Formula, System, Functional, Remark, Result
a-In–Ga–Zn–O with cation ratio In:Ga:Zn = 2:1:2, "O atom (bonded to 1 In, 1 Ga and 2 Zn; 3.22 Å from the defect) at interstitial H (charge +1; as a hydroxyl; nearest metals Zn at 2.4 Å, Zn at 2.5 Å, Zn at 2.5 Å, In at 2.6 Å and In at 3.0 Å)", LAK on r2SCAN geometries, such values missed their lab check; a learned potential made the glass; includes a lasting rearrangement of the glass, ¹⁷O NMR quadrupolar coupling parameter C_Q 1.63 MHz
clean cubic TaN(100) in a distorted geometry, "C atom (bonded to 2 H and 2 C; 2.7 Å above the adsorbate-free surface's top heavy atom) of intact adsorbed Ru(EtCp)2, coverage = 0.65/nm2", RPBE ΔSCF on r2SCAN+rVV10 geometries, "its lab check passed, but had no case like this; the thin slab distorts; the surface is metastable, as it has a lower form; a lower magnetic state wasn't used; partly dissociated, with a bond stretched by over 18%; the slab is probably too thin, so it may be 0.4 eV off; a bond of the surface opens", BE(C 1s) relative to the Fermi edge with single-line experimental calibration 285.56 eV
initially bare Si-Co-Si-trilayer-terminated CoSi2(111) after adsorption of 3.6 N per nm², cell area 1.10 nm², rev-vdW-DF2//r2SCAN+rVV10, "a rebuilt layer, which a real surface needn't reach; this coverage is unstable against its neighbours, or a lower structure was missed", electron work function 4.68 eV; change in surface work function compared with the surface before modification -0.61 eV
"Si(100)-(2×1) slab fully H-capped at the dimers, one H per dimer atom", "etch step (*Si)2(*SiH)SiCl + Cl2(g) → (*Si)(*SiH)SiCl2 + *SiCl (Cl2 breaking the Si-Si back bond), cell area 1.18 nm²", HSE06-D3(BJ)//r2SCAN+rVV10, not checked against measurements, ΔE from the separated reactants to the product -1.83 eV
clean a-Al2O3 slab, "C atom (in C2H5S; bonded to 3 H and C) of reacted EtSH (split into C2H5S (on Al) and H (on O)), coverage = 0.90/nm2", HSE06 ΔSCF on r2SCAN+rVV10 geometries, "its lab check passed, but had no case like this; one small patch, and a learned potential made the glass; other products may be lower", "EB(C 1s) (adsorbate-free surface E_vac = 0, calibrated to one experimental line) 289.78 eV"
pristine TiN(100), "one impact of a neutral 35 eV Ar atom, perpendicular impact aimed 0.1 Å from the highest Ti atom, trajectory 0.10 Å from an Ti 0.2 Å deep and 0.10 Å from an N 2.2 Å deep, slab temperature 0 K, depth increasing into the slab from zero at the host's highest atom, negative above it", r2SCAN molecular dynamics, "one trajectory, not a mean", projectile kinetic energy at 1 fs 35.03 eV; projectile kinetic energy at 6 fs 35.01 eV; projectile kinetic energy at 11 fs 34.98 eV; projectile kinetic energy at 16 fs 34.26 eV; projectile kinetic energy at 21.2 fs 25.78 eV; projectile kinetic energy at 25.1 fs 7.48 eV
Al substituting for Sc at the coincidence interface of Al3Sc(111) with N-terminated wurtzite AlN(000-1), "one antisite atom per 1.16 nm², matched at 4:13 surface cells, rotated by 13.9°, AlN strained by 3.2% and 3.2%", PBEsol, "not checked against measurements; an idealized interface, with no sites tried inside the AlN", "E_seg at the most stable segregation site, relative to a substitutional site in bulk Al3Sc (negative if bound) -1.59 eV"
bare Pd(111), "adsorbed product of the step WF6 → WF5* + F*, coverage 0.95 per nm²", r2SCAN on r2SCAN+rVV10 geometries, the product may have lower forms, post-adsorption work function φ 6.52 eV